transition-state theory on HSE06-D3(BJ)//r²SCAN+rVV10 with a ωB97M-V cluster correction gives the reaction O-AlEt2* + H2 → O-AlHEt* + C2H6 (co-reactant's ligand exchange; following O-H* + AlEt3 → O-AlEt2* + C2H6; the grafted Al is bonded to one O and one OH of the surface) on α-cristobalite SiO2(101) with 4.9 single silanols per nm² (1.63 nm² cell) (remark: r2SCAN+rVV10 missed its lab check on barriers) a decadic logarithm of the rate of passage over the barrier (s⁻¹ per empty site) starting from gas at 1 Torr and 100 °C of -18.7, a decadic logarithm of the rate of passage over the barrier (s⁻¹ per empty site) starting from gas at 1 Torr and 200 °C of -13.7, a decadic logarithm of the rate of passage over the barrier (s⁻¹ per empty site) starting from gas at 1 Torr and 300 °C of -10.4 and a decadic logarithm of the rate of passage over the barrier (s⁻¹ per empty site) starting from gas at 1 Torr and 400 °C of -8.1.